DFT results

Calculations on YPS [Pnma] with r2SCAN yield a density of 4.27 g/cm³, an energy above competing phases of 17 meV/atom, a cohesive energy of 5.27 eV/atom and a states at Fermi level of 0.00 per eV per atom.

Calculations on MnBi2 [I4/mcm] with r2SCAN yield a density of 10.37 g/cm³, an energy above competing phases of 123 meV/atom, a cohesive energy of 2.50 eV/atom and a states at Fermi level of 0.46 per eV per atom.